DFT results

1. baddeleyite (O2Zr), complex formed by a carbon-on-oxygen substitution and an aluminum-on-zirconium substitution, charge state +1, 3-fold coordinated O site, C1 symmetry: r2SCAN average distance between the defect C atom and 2 neighboring O atoms 1.461 Å, average distance between the defect Al atom and 2 neighboring O atoms 1.868 Å, total spin magnetic moment 0 μB